Simulation summary

1. BaRu2SiP (I4mm), -2% uniaxial strain along [001]: r²SCAN volume 19.9 Å³/atom